DFT results

Compound & Symmetry & Case & Theory & Remark & Result \\
\hline
bare Co(0001) & - & Mo(C6H6)2 adsorbed, 0.84 nm² cell & RPBE//r²SCAN+rVV10 & not checked against measurements; a structure isn't fully relaxed; crowded by its periodic images; the adsorbed molecule has a nearly broken bond & molecular adsorption energy (negative if bound) 0.58 eV \\
a-InGaO (In:Ga = 3:1) & - & Ga atom (bonded to 4 O; 1.90 Å from the defect) at an O vacancy (charge 0; the missing O was bonded to 1 In and 2 Ga; nearest metals Ga at 1.6 Å, Ga at 1.9 Å, In at 2.0 Å, Ga at 3.2 Å and In at 3.2 Å) & r²SCAN & such values missed their lab check; a learned potential made the glass & quadrupole coupling C_Q of ⁷¹Ga -28.1 MHz; field-gradient asymmetry η 0.66 \\
a shorted capacitor of polar (Pca21) Hf0.5Zr0.5O2 (001) between C-ended TaC(111) electrodes & - & 8 cation planes thick, ordered alloy, rock-salt TaC strained to fit the film, single domain, polarization counted from cubic fluorite & TASK on r²SCAN+rVV10 geometries & not checked against measurements; an electrode reconstructed; an interface reacted & out-of-plane electric field in the film (negative if it opposes the polarization) 1.2 MV/cm \\
Ir(111), with a quarter layer of O in fcc hollows (2×2) & - & etch step *Ir + *OH + HBr(g) → *Ir-Br + H2O(g) (HBr turning OH into H2O; once the site has reacted with 1 HBr), A = 1.02 nm² per surface cell & r²SCAN+rVV10 & the reference surface relaxed to a lower form & length of the new Ir-Br bond in the product 2.56 Å \\
2×2 Ga adatom structure of clean GaN(0001) & - & reaction AlCH3(g) → AlCH3* (adsorption of a growth species), lateral cell area of 1.05 nm² & r²SCAN+rVV10 & not checked against measurements & adsorption energy (negative if bound) -3.15 eV \\
one Ta atom filling a monovacancy 2.3 Å beneath the Pd(111) surface & - & - & RPBE on rescaled rev-vdW-DF2 geometries & the same calculation in rev-vdW-DF2 missed its lab check on pure metals & substitution energy (Ta taken from solid Ta, Pd returned to solid Pd) -3.30 eV; segregation energy (from the like site 4.5 Å deep, negative if this site is favored) -0.27 eV \\
CrB-type CaSi & Cmcm & - & GGA-PBEsol & not checked against measurements & ballistic conductance per area (across the (001) plane) 0.381 ×10¹⁵ S/m²; ballistic conductance per area (across the (100) plane) 0.288 ×10¹⁵ S/m²; ballistic conductance per area (across the (010) plane) 0.205 ×10¹⁵ S/m²; ballistic conductance per area (across the (110) plane) 0.290 ×10¹⁵ S/m²; ballistic conductance per area (across the (101) plane) 0.354 ×10¹⁵ S/m²; ballistic conductance per area (across the (011) plane) 0.365 ×10¹⁵ S/m² \\
Ge (Fd-3m) with In on 0.781% of the Ge sites (3.4×10²⁰ cm⁻³) & - & periodic array of neutral dopants, at the undoped r2SCAN lattice, no spin-orbit coupling, conduction band edge taken at L & LAK on r²SCAN geometries & the same calculation in HSE06 missed its lab check & calculated change in the band gap (undoped host with as many holes in jellium) 0.002 eV; rise of the absorption edge (undoped host with as many holes in jellium) 0.408 eV; optical effective mass (undoped host with as many holes in jellium) 0.279 m_e; unscreened plasma energy (undoped host with as many holes in jellium) 1.30 eV \\
amorphous InGaZnO_x (In/Ga/Zn molar ratio 4/1/1) & - & Ga atom (with a share of the trapped electrons; neighbours O at 1.94, 1.97, 2.01 and 2.02 Å; nearest metal In at 2.77 Å; 4.69 Å from the defect) at interstitial H (charge -1; as a hydroxyl; nearest metals In at 2.6 Å, In at 2.6 Å, Zn at 2.7 Å, In at 2.8 Å and In at 2.8 Å) & LAK on r²SCAN geometries & such values missed their lab check; a learned potential made the glass; metals trap two of the electrons, and in HSE06 such forms are almost never as stable as charge +1 & quadrupole coupling C_Q of ⁷¹Ga 17.5 MHz; field-gradient asymmetry η 0.17 \\
TaN & P-62m & interstitial Cl, most stable site, Cl takes a site of N and pushes that atom out, Cl next to 5 Ta and 3 N, host N displaced off the lattice sites & r²SCAN & rough, from a coarse k-mesh & relaxation volume 17.1 Å³ \\
Mg-Zr co-doped wurtzite AlN with 8.33% Mg and 8.33% Zr on the cation sites & - & (0001)-oriented film at -1% biaxial strain, single Al$_{40}$Mg$_{4}$Zr$_{4}$N$_{48}$ special quasirandom structure & r²SCAN & not checked against measurements & static permittivity perpendicular to c (at fixed strain) 8.49; static permittivity along c (at fixed strain) 10.86 \\
TaCl5 adsorbed on bare Mo(110) & - & coverage 0.89 per nm², intact & rev-vdW-DF2 & the same calculation in r2SCAN+rVV10 missed its lab check; at best metastable, as a reacted form is lower in r2SCAN+rVV10 & adsorption energy (negative if bound) -4.03 eV \\
8-formula-unit CaTiO$_{3}$ perovskite supercell with 6 Sn substituted for Ti & - & single SQS, zero stress, space group P21, pseudocubic axes with a ≤ b ≤ c & LDA & not checked against measurements; includes local shifts around the defects & mean polar displacement of Ti along a 0.079 Å; mean polar displacement of Ti along b 0.000 Å; mean polar displacement of Ti along c 0.000 Å; ionic polarization from formal charges 3.8 μC/cm² \\
3C-SiC & F$\bar{4}$3m & molybdenum-for-silicon substitution, charge state +2, free-carrier scattering neglected & PBEsol (partly with r²SCAN force constants) + T-matrix and Boltzmann transport & the same calculation in r2SCAN missed its lab check on dopants that give free carriers; the defect's scattering is probably a little low; may not be converged in the phonon mesh; rough, as it's largely extrapolated to long waves; from a small supercell, whose images affect the defect strongly & lattice thermal conductivity at 300 K (1e21 defects/cm³) 66.1 W/(m K) \\
6-cation-layer free-standing (10$\bar{1}$0) slab of hexagonal wurtzite ZnO (P63mc) & - & 2×1 slab, 2 NH replacing as many O per surface per 34 Å² cell & r²SCAN+rVV10 & not checked against measurements; unsure, as the film's gap is nearly or fully closed in r2SCAN+rVV10; sensitive to the arrangement of H & magnitude of the difference between its faces' vacuum levels 0.00 eV \\
acetylacetone (enol) adsorbed on α-cristobalite SiO2(101) with 2.4 OSiMe3 and 2.4 OH per nm² & - & coverage 0.61 per nm², intact & r²SCAN+rVV10 & distant slab atoms move, so it may depend on the cell's size; one of several forms of this termination; at best metastable, as a reacted form is lower in r2SCAN+rVV10 & net Bader charge on the adsorbate 0.03 e; vacuum level shift on adsorption -0.55 eV \\
penetration of atomic oxygen into the silicon-terminated (111) surface of C54-phase TiSi$_{2}$ & - & axes a < b < c, 1.5 O atoms/nm², from its most stable site up to 2.15 Å deep to that 2.15 to 4.3 Å deep & r²SCAN+rVV10 + harmonic transition-state theory on rescaled rev-vdW-DF2 geometries and vibrations & not checked against measurements; the clean surface is partly reconstructed & log10 of the rate constant in s⁻¹ (200 °C) 6.4; log10 of the rate constant in s⁻¹ (300 °C) 7.6; log10 of the rate constant in s⁻¹ (400 °C) 8.4 \\
an O vacancy holding one H in amorphous In-Ga oxide (In:Ga = 1:1) & - & Fermi level at the conduction band minimum, against ½O2 and ½H2 & HISS & a learned potential made the glass; not checked against measurements; some of its traps are shallow in r2SCAN, and may ionise in a larger cell & standard deviation over sites of the formation energy (charge -1) 0.55 eV \\
clean (10$\bar{1}$0) surface of AlN & - & surface Al atom (bonded to 3 N, and to N of the adsorbate; 0.1 Å below the adsorbate-free surface's top heavy atom) beside intact adsorbed NF3, coverage 1.08 × 10¹⁴ cm⁻² & PBEsol ΔSCF on r²SCAN+rVV10 geometries & its lab check passed, but had no case like this; at best metastable, as a reacted form is lower & core-level Al 2p3/2 binding-energy shift (relative to the substrate's own line) 0.74 eV \\
β-Ga2O3 & C2/m & C on O's site, on the O site with 3 Ga neighbours at a mean 1.87 Å, net spin 1 μB at charge +1 and 0 μB at charge 0 & HISS & one charge is never the lowest (negative U); the host also self-traps holes; from an extrapolated curve; such barriers missed their lab check, and real ones can be far lower & classical capture barrier from the configuration-coordinate curves (hole capture at charge 0) 0.32 eV \\
diamond cubic Si & Fd-3m & B on Si's site, charge -1, Td symmetry, local vibrational mode: the only one, 3-fold degenerate & RPBE at r²SCAN's lattice & - & harmonic wavenumber (64-site cell, one k-point) 624 cm-1 \\
bare (100) surface of TiN & - & ordered monolayer of the phosphonic acid C11H25O3P (R-PO(OH)2 → RPO3H* + ½ H2, R = undecyl), areal density 3.74 nm⁻², 1-molecule supercell & rev-vdW-DF2 & not checked against measurements & reaction energy per molecule (from the uncoated surface and the gas, negative if favourable) -3.88 eV; reaction energy per area (from the uncoated surface and the gas, negative if favourable) -14.5 eV/nm²; work function of the uncoated surface 3.20 eV \\
S-substituted Mo$_{3}$Si(110) (Si-terminated, one Si → S, site depth 3.2 Å) & - & - & BEEF-vdW on rescaled rev-vdW-DF2 geometries & the same calculation in rev-vdW-DF2 missed its lab check on pure metals & substitution energy (S taken from gaseous H2S minus H2, Si returned to solid Si) 2.45 eV \\
W & Pm$\bar{3}$n & H bound to a monovacancy, most stable of the nonequivalent W vacancy sites, H neighboring 4 W & r²SCAN+rVV10 on rescaled r²SCAN geometries & - & binding energy of interstitial H to the vacancy (positive if they attract, without zero-point energy) 0.94 eV; binding energy of interstitial H to the vacancy (positive if they attract, with zero-point energy from r2SCAN) 1.03 eV \\